Simulation summary

Formula & Case & Theory & Remark & Result \\
\hline
reaction of Ta(CH$_3$O)$_3$F$_2$ with CH$_3$OH to form Ta(CH$_3$O)$_4$F and HF in the gas phase & - & r²SCAN-D4//ωB97X-D3(BJ) & the same calculation in ωB97M-V missed its lab check on activation energies; the saddle lies below the separated products; a lower saddle may exist & enthalpic barrier at 298 K from infinitely separated reactants along the singlet reaction path -0.2 kJ mol⁻¹ \\
gas-phase protolysis SiH(N(CH3)2)3 + CH3SH → Si(N(CH3)2)3(SCH3) + H2 & - & PBE0-D3(BJ)//ωB97X-D3(BJ) & the same calculation in ωB97M-V missed its lab check on activation energies & enthalpic barrier at 298 K from infinitely separated reactants along the singlet reaction path 153.3 kJ mol⁻¹ \\
reaction of WCl$_6$ with HBr to form WBrCl$_5$ and HCl in the gas phase & - & CCSD(T)//ωB97X-D3(BJ) & the same calculation in ωB97M-V missed its lab check on activation energies; its basis overbinds saddles with such heavy atoms, so the barrier is probably too low & enthalpic barrier at 298 K from infinitely separated reactants along the singlet reaction path 108.8 kJ mol⁻¹ \\
homogeneous gas reaction in which Rh(CH$_2$CHCH$_2$)(CO) oxidatively adds N$_2$H$_4$ to afford Rh(CH$_2$CHCH$_2$)(NH$_2$)$_2$(CO) & - & r²SCAN-D4//ωB97X-D3(BJ) & the same calculation in ωB97M-V missed its lab check on activation energies; spin-contaminated & enthalpic barrier at 298 K from infinitely separated reactants along the singlet reaction path 10.4 kJ mol⁻¹ \\
the gas-phase protolysis SnCl4 + CH3C(O)OH → Sn(CH3C(O)O)Cl3 + HCl & - & ωB97M-V//ωB97X-D3(BJ) & this method missed its lab check on activation energies & enthalpic barrier at 298 K from infinitely separated reactants along the singlet reaction path 37.2 kJ mol⁻¹ \\
vapor-phase ligand metathesis of SiHBr$_3$ with SiH$_4$ giving SiH$_2$Br$_2$ and SiH$_3$Br & - & CCSD(T)//ωB97X-D3(BJ) & not checked against measurements; its basis overbinds saddles with such heavy atoms, so the barrier is probably too low & enthalpic barrier at 298 K from infinitely separated reactants along the singlet reaction path 192.1 kJ mol⁻¹ \\
the gas-phase protolysis Ru(Me-amd)2(CO)2 + (CH3)2NNH2 → Ru(CH3N(CH3)NH)(Me-amd)(CO)2 + HMe-amd & HMe-amd: N,N'-dimethylacetamidine, Me-amd: N,N'-dimethylacetamidinate & r²SCAN-D4//ωB97X-D3(BJ) & the same calculation in ωB97M-V missed its lab check on activation energies; the saddle lies below the separated products & enthalpic barrier at 298 K from infinitely separated reactants along the singlet reaction path -41.4 kJ mol⁻¹ \\
reaction of MoO$_2$(OH)Br with H$_2$O to form MoO$_2$(OH)$_2$ and HBr in the gas phase & - & CCSD(T)//ωB97X-D3(BJ) & the same calculation in ωB97M-V missed its lab check on activation energies; its basis overbinds saddles with such heavy atoms, so the barrier is probably too low & enthalpic barrier at 298 K from infinitely separated reactants along the singlet reaction path 47.3 kJ mol⁻¹ \\
gas-phase ligand exchange Al(CH3CH(CH3)O)(CH3)2 + SiCl(CH3)3 → Al(CH3)2Cl + Si(CH3)3(OCH(CH3)2) & - & PW6B95-D3(BJ)//ωB97X-D3(BJ) & not checked against measurements & enthalpic barrier at 298 K from infinitely separated reactants along the singlet reaction path -19.9 kJ mol⁻¹ \\
homogeneous gas reaction in which CoCl$_2$ oxidatively adds CH$_3$OH to afford CoH(CH$_3$O)Cl$_2$ & - & PW6B95-D3(BJ)//ωB97X-D3(BJ) & the same calculation in ωB97M-V missed its lab check on activation energies & activation enthalpy at 298 K relative to the separated reactants on the doublet surface 250.1 kJ mol⁻¹ \\
reaction of W(NH$_2$)$_3$Cl$_2$ with NH$_3$ to form W(NH$_2$)$_4$Cl and HCl in the gas phase & - & ωB97M-V//ωB97X-D3(BJ) & this method missed its lab check on activation energies; the saddle lies below the separated products; strong spin-orbit coupling is left out & activation enthalpy at 298 K relative to the separated reactants on the doublet surface 27.4 kJ mol⁻¹ \\
the gas-phase silylation Sn(N(CH3)2)4 + Si2H6 → Sn(N(CH3)2)3(SiH3) + SiH3N(CH3)2 & - & PBE0-D3(BJ)//ωB97X-D3(BJ) & not checked against measurements & enthalpic barrier at 298 K from infinitely separated reactants along the singlet reaction path 66.0 kJ mol⁻¹ \\
reaction of MoOF$_4$ with SiHCl$_3$ to form MoO(SiCl$_3$)F$_3$ and HF in the gas phase & - & r²SCAN-D4//ωB97X-D3(BJ) (ωB97X-V for some structures) & not checked against measurements & enthalpic barrier at 298 K from infinitely separated reactants along the singlet reaction path 184.2 kJ mol⁻¹ \\
the gas-phase protolysis PtClI(CO)2 + HI → PtI2(CO)2 + HCl & - & r²SCAN-D4//ωB97X-D3(BJ) & the same calculation in ωB97M-V missed its lab check on activation energies & enthalpic barrier at 298 K from infinitely separated reactants along the singlet reaction path 39.3 kJ mol⁻¹ \\
reaction of MoCl$_4$ with PH$_3$ to form Mo(PH$_2$)Cl$_3$ and HCl in the gas phase & - & r²SCAN-D4//ωB97X-D3(BJ) & the same calculation in ωB97M-V missed its lab check on activation energies & activation enthalpy at 298 K relative to the separated reactants on the triplet surface 73.6 kJ mol⁻¹ \\
PtH(CH$_3$)(cod)(g) + BH$_3$(g) → PtH$_2$(cod)(g) + BH$_2$CH$_3$(g) & cod: 1,5-cyclooctadiene & PW6B95-D3(BJ)//ωB97X-D3(BJ) & not checked against measurements & enthalpic barrier at 298 K from infinitely separated reactants along the singlet reaction path -24.1 kJ mol⁻¹ \\